When the (11-23) surface plane of Li6MgGa2 (R-3m) is calculated with DFT (r2SCAN), the surface energy is 0.7 J/m^2.